Computed values

| compound | space group | case | theory | remark | result |
|---|---|---|---|---|---|
| reaction AlH(dmap)* → Al(dmap)* + H* on Al/Cu-terminated η2-CuAl(001) (axes b < c < a) | - | dmap: 1-dimethylamino-2-propoxide | rev-vdW-DF2 | this method missed its lab check | intrinsic activation energy of the surface step, from the adsorbed reactant 0.67 eV |
| In-Ga-Zn oxide (amorphous, 1:1:4 metal atomic ratio) | - | interstitial H (charge 0; as H on metal; nearest metals Zn at 1.8 Å, Zn at 1.8 Å, Ga at 3.1 Å, In at 3.1 Å and Zn at 3.2 Å) | HSE06 | not checked against measurements; a learned potential made the glass; the structure isn't a minimum in HSE06 | energy relative to the mean of the two neighbouring charge states, positive if this form is never stable, counting only the hydride at -1 2.20 eV |
| perovskite BaTiO3:Bi,Sc (1 Bi_Ba + 1 Sc_Ti per 8 f.u.) | - | single-domain crystal at 0 K modeled by one zero-stress SQS, strain held fixed, space group R3m, pseudocubic lattice constants a ≤ b ≤ c | PBEsol | the same calculation in r2SCAN+rVV10 missed its lab check; the cell is polar, so this may be a frozen ferroelectric's response | lowest principal static dielectric constant 27.2; median eigenvalue of the static permittivity tensor εs 62.4; maximum static dielectric eigenvalue ε_max 62.4 |
| TaSi2 | P6222 | H migration by the interstitial mechanism | PBEsol on rescaled r2SCAN geometries | not checked against measurements | migration energy Em along [001] excluding zero-point energy 0.47 eV; diffusion barrier along [001] with r2SCAN zero-point correction 0.47 eV |
| tetragonal polymorph of Hf0.5Zr0.5O2 (P42/nmc) with 3.12% of its cation sites taken by Ge and 3.12% by Ce | - | 0 GPa, Hf15Zr15GeCeO64 quasirandom supercell, single configuration | PBEsol | not checked against measurements | smallest pseudocubic lattice constant 5.063 Å; intermediate pseudocubic lattice constant 5.069 Å; long-axis lattice parameter of the pseudocubic cell 5.175 Å |
| Si4O5N2-covered Si(001) | - | Si atom (bonded to 1 O at 1.61 Å, 2 N at 1.74 to 1.76 Å and 1 Cl at 2.04 Å; bonded to the added Cl; 1.8 Å into the amorphous Si4O5N2 from the interface) at a Si dangling bond (backed by two N and one O) with added Cl (charge 0; 2.3 Å into the amorphous Si4O5N2 from the interface) in a stack | PBEsol ΔSCF on HSE06 geometries | atoms' shifts narrowly missed their lab check; one small model of the interface; the frozen core made Si's shifts 12% too large in test molecules | Si 2p CLS vs. the same atom with the defect absent 0.68 eV; initial-state contribution to the Si 2p core-level shift relative to the same atom without the defect 0.76 eV; final-state component of the Si 2p CLS vs. the same atom in the defect-free cell -0.08 eV |
| In-Ga-Zn oxide (amorphous, 1:3:2 metal atomic ratio) | - | Ga atom (neighbours O at 1.82, 1.84, 1.87 and 1.89 Å; nearest metal Zn at 2.81 Å; 2.32 Å from the defect) at interstitial H (charge +1; as a hydroxyl; nearest metals Ga at 2.3 Å, Zn at 2.4 Å, Zn at 2.4 Å, Ga at 2.7 Å and Zn at 2.7 Å) | HSE06 on r2SCAN geometries | such values missed their lab check; a learned potential made the glass | NQCC C_Q for Ga-71 -15.0 MHz; ηQ 0.79 |
| gaseous Ir(acac)3 | - | name: tris(acetylacetonato)iridium | G0W0@ωB97X-D3(BJ)//ωB97X-D3(BJ) | not checked against measurements | ionisation energy of occupied level 13, counted from the highest, degenerate levels grouped 13.8 eV; ionisation energy of occupied level 14, counted from the highest, degenerate levels grouped 14.0 eV; ionisation energy of occupied level 15, counted from the highest, degenerate levels grouped 14.1 eV; ionisation energy of occupied level 16, counted from the highest, degenerate levels grouped 14.3 eV; ionisation energy of occupied level 17, counted from the highest, degenerate levels grouped 14.7 eV; ionisation energy of occupied level 18, counted from the highest, degenerate levels grouped 15.0 eV |
| Q³ α-cristobalite SiO2(101) surface (4.9 SiOH nm⁻²) | - | those unreacted O-H bonds that were held in place (4 per cell) around the step Hf-O-H* + SiMe3(NMe2) → Hf-O-SiMe3* + HNMe2 (earlier: HfCl4 binds at O-H and loses Cl as HCl, then H2O replaces the grafted group's Cl with OH, releasing HCl (three times)), 1.6 nm² surface cell | finite-field PBEsol | not checked against measurements; another conformer than in r2SCAN+rVV10; each bond is taken as a local mode | integrated molar absorption coefficient summed over their IR stretching bands (before the step, field normal to the surface) 298 km/mol |
| 4H-SiC | P63mc | O on C's site next to a vacancy of C, on the hexagonal site of C and the quasi-cubic site of C, net spin 1 μB at charge +1 and 0 μB at charge 0 | r2SCAN | - | mass-weighted atomic displacement between the relaxed +1 and 0 charge states 1.25 amu^½ Å; maximum ionic displacement between the +1 and 0 charge states 0.19 Å |
| Ir(CH2CHCH2)3 adsorbed on Ir(211) precovered with 7.7 NH per nm² | - | 1.82 nm² cell | rev-vdW-DF2 | - | shortest bond between an Ir atom of the adsorbate and an Ir atom of the surface 2.73 Å; minimum bond length from adsorbed-species carbon to surface iridium 2.12 Å; longest C-C bond length in the adsorbate 1.49 Å; max. Ir-C bond length (adsorbate) 2.29 Å |
| AlAs (F-43m) with C on 1.56% of the As sites (3.4×10²⁰ cm⁻³) | - | periodic array of neutral dopants, at the undoped r2SCAN lattice, no spin-orbit coupling | TASK on r2SCAN geometries | the same calculation in HSE06 missed its lab check | calculated host band gap change from the same number of free holes alone (jellium countercharge, no dopant atoms) 0.014 eV; hole optical effective mass (undoped host, same hole concentration, jellium background) 0.540 m0; unscreened free-carrier plasma energy of the dopant-free host under p-type jellium doping to the same carrier concentration 0.934 eV |
| gaseous PtF(acac) | - | name: (acetylacetonato)fluoroplatinum | binary-encounter-Bethe (BEB) theory on G0W0 levels//ωB97X-D3(BJ) | not checked against measurements | total electron-impact ionization cross section at 10 eV 0.302 Å²; total electron-impact ionization cross section at 12 eV 1.30 Å²; total electron-impact ionization cross section at 15 eV 3.38 Å²; total electron-impact ionization cross section at 20 eV 8.13 Å²; total electron-impact ionization cross section at 30 eV 15.3 Å²; total electron-impact ionization cross section at 50 eV 21.6 Å² |
| a regular Si-Si bond with added O near the interface of SiO2 on Si(001) | - | 0.2 Å into the amorphous SiO2 from interface 2 | HSE06 | one site in one model | net spin moment of the cell at charge 0 0.00 μ_B; minimum bond length at the O atom (O–Si bond), charge state 0 1.588 Å; IAO partial charge on O (charge state 0) -0.93 e |
| AlAs (F-43m) with S on 6.25% of the As sites (1.4×10²¹ cm⁻³) | - | periodic array of neutral dopants, at the undoped r2SCAN lattice, no spin-orbit coupling | LAK on r2SCAN geometries | not checked against measurements | εF − εc for the undoped host with a jellium background at matched electron concentration 0.446 eV |
| interstitial O near the interface of HfO2 on GaN(0001) | - | 0.3 Å into the GaN from interface 1, the Ga face, (0001), of GaN against HfO2, bonded to 1 Ga + 1 N at charge 0, bonded to 1 Ga + 2 Hf at charge -2 | HSE06 | one site in one model | net spin moment of the cell at charge 0 0.00 μ_B; minimum bond length at the O atom (O–N bond), charge state 0 1.465 Å; IAO partial charge on O (charge state 0) -0.52 e |
| Ni3Al | Pm-3m | He migration by the interstitial mechanism, at the highest saddle for diffusion in three dimensions, He next to 1 Ni and 1 Al | r2SCAN | run without spin, though r2SCAN would give the crystal moments | nearest He–Ni separation 1.63 Å; nearest He–Al separation 1.68 Å; d(He–nearest ideal Al site) 1.24 Å; He jump distance 3.20 Å |
| O-adsorbed InP(110) (θ = 24.5 O/nm², initially adsorbate-free surface) | - | reaction H2O(g) → O(surface) + H2(g), 1.47 nm² supercell | RPBE//r2SCAN+rVV10 | r2SCAN+rVV10 missed its lab check on metals; a rebuilt layer, which a real surface needn't reach | mean ΔE_rxn from zero up to this coverage -0.12 eV |
| In-Ga-Zn oxide (amorphous, 3:2:1 metal atomic ratio) | - | O atom (bonded to 3 In and 1 Zn; 2.82 Å from the defect) at interstitial H (charge -1; as a hydroxyl; nearest metals Ga at 2.5 Å, In at 2.7 Å, In at 2.9 Å, In at 2.9 Å and In at 3.0 Å) | r2SCAN | such values missed their lab check; a learned potential made the glass; it may ionize in a larger cell; metals trap two of the electrons, and in HSE06 such forms are almost never as stable as charge +1; includes a lasting rearrangement of the glass | ¹⁷O quadrupolar coupling constant C_Q -2.69 MHz; ηQ 0.67 |
| O_i near the a-HfO2/1L-MoS2 interface | - | 0.4 Å into the monolayer MoS2 from interface 1, bonded to 3 Hf at charge +1, bonded to 3 Hf at charge -2 | HSE06+D3(BJ) | one site in one model; a metastable level; its depth differs with its charge; this method missed its lab check | CTL (-1/-2) referenced to the VBM of single-layer MoS2 0.67 eV; thermodynamic (-1/-2) charge-state transition level below the CB minimum of single-layer MoS2 1.45 eV; (-1/-2) charge transition level above the VBM of amorphous HfO2 1.50 eV; conduction band minimum of amorphous HfO2 minus the (-1/-2) charge transition level 4.05 eV |
| Al3Ni2 | No. 164 | vacancy-W pair (v_Ni–W_i), in a hole beside the vacant site | r2SCAN | - | relaxation volume in a 180-site supercell 9.5 Å^3; distance from the point-defect atom to the closest aluminum atom 2.54 Å; separation between the W defect and the vacancy center 2.90 Å; Q_Bader(W), defect atom -3.26 e |
| Al2Au | No. 225 | free-standing [100] nanowire (d = 0.96 nm), 24 atoms per unit cell, composition Al16Au8, T = 300 K, transport along the wire axis | PBEsol on rescaled r2SCAN geometries | not checked against measurements | ballistic conductance Gb 4.56 G₀; conductance per unit cross-section in the ballistic limit 0.491 ×10¹⁵ S/m²; area-normalized ballistic conductance relative to bulk 0.661; (σ/τ)/(σ/τ)_bulk at equal constant τ 0.381 |
| Mo/Pd(2 ML)/W(110) (single adatom, pseudomorphic film) | - | - | RPBE | not checked against measurements; the adatom is metastable, as it's lower once it enters or rearranges the surface; it may sink or react before it hops; probably depends on the cell's size; the added element's arrangement is assumed | ΔE_hop, easy direction 0.609 eV |
| the gas-phase protolysis RuOF4 + CH3CH(CH3)OH → RuO(CH3CH(CH3)O)F3 + HF | - | - | ωB97M-V//ωB97X-D3(BJ) | - | ratio of the Eckart tunneling-corrected to the uncorrected rate constant for the highest TS at 100 °C 1; ratio of the Eckart tunneling-corrected to the uncorrected rate constant for the highest TS at 200 °C 1; ratio of the Eckart tunneling-corrected to the uncorrected rate constant for the highest TS at 300 °C 1; ratio of the Eckart tunneling-corrected to the uncorrected rate constant for the highest TS at 400 °C 1 |
| (Al, Ta) co-doped monoclinic HfO2 (P21/c) with 6.25% Al and 6.25% Ta on the cation sites | - | film constrained in plane to the (001) net of the polar phase, biaxially strained by +2%, own lowest-energy orientation, alloy modeled by one Hf28Al2Ta2O64 SQS | r2SCAN+rVV10 | - | average bond length lav of Al 1.943 Å; average bond length lav of Hf 2.117 Å |
| O-modified Ru(10-10) (1.1 O nm⁻² added to the bare surface) | - | recoil ejection of O from the surface, PKA: outermost O with 3 O–Ru bonds to the surface, direction: outward normal, cell: 0.92 nm², temperature: 0 K | PBEsol on r2SCAN geometries | the same calculation in r2SCAN missed its lab check on differences between elements' cohesive energies | unrelaxed removal energy of neutral O (all atoms fixed) 6.43 eV |
| bare Al(111) | - | surface Al atom (bonded to 7 Al, and to C of the adsorbate; 0.4 Å above the adsorbate-free surface's top heavy atom) beside intact adsorbed hexafluoroacetylacetone (enol), coverage 0.91 per nm² | r2SCAN ΔSCF on r2SCAN+rVV10 geometries | its lab check passed, but had no case like this | Al 2p3/2 core-level binding energy relative to EF (calibrated against one experimental peak) 72.75 eV; ΔBE(Al 2p3/2) vs. the substrate peak 0.10 eV; initial-state part of BE(Al 2p3/2) − BE(substrate Al 2p3/2) 0.09 eV; screening component of the substrate-referenced aluminum 2p3/2 binding-energy shift 0.01 eV |
| Ta | No. 136 | Pd interstitial migration | RPBE on r2SCAN geometries | not checked against measurements; activation energies built on it missed their lab check | barrier to long-range 3D migration 1.11 eV |
| CN4Si2 | No. 41 | Bi replacing Si | DD-RSH-CAM | - | nearest-neighbour Bi–N distance, charge state -2 2.23 Å; Bi off-site displacement, q = -2 1.04 Å; nearest-neighbour Bi–N distance, charge state -3 2.24 Å; Bi off-site displacement, q = -3 1.21 Å |
| ordered Mg0.5Zn0.5Se | No. 115 | interstitial Ni atom, ordered alloy, chemical potentials referenced to the elemental phases | HSE06 | a lower state may be missing; a hybrid suits this metal reservoir poorly; not checked against measurements | E_form (EF at midgap) 0.79 eV; preferred defect charge q with the electron chemical potential at mid-gap 1 e; formation energy in the +2 charge state with the Fermi level at the valence band maximum -1.10 eV; formation energy in the +1 charge state with the Fermi level at the valence band maximum -0.69 eV; formation energy in the 0 charge state with the Fermi level at the valence band maximum 1.67 eV |
| OZn | No. 186 | brittle cleavage parallel to the (0001) crystallographic plane, wurtzite-type, stepped fracture surface in a 6.48 Å × 6.48 Å cell with 60° between the cell vectors | HSE06 on r2SCAN geometries | not checked against measurements; may depend on the slab's thickness | work of cleavage into two relaxed surfaces with the energetically most favourable structure found at the r2SCAN level 2.89 J/m2 |
| otherwise H-passivated C(111) diamond surface | - | reaction H(g) + NH2* → NH* + H2(g) (abstraction by a radical) at a surface C atom, neighbouring C site occupied by H, cell area 0.88 nm² | r2SCAN+rVV10 | this method missed its lab check on barriers | ΔE‡ (from the adsorbed state) 0.34 eV; energy of the transition state above the separated reactants 0.19 eV; barrier for the back reaction of the adsorbed products 0.56 eV; maximum uphill energy along the full pathway through desorption, from any state to any later one 0.34 eV |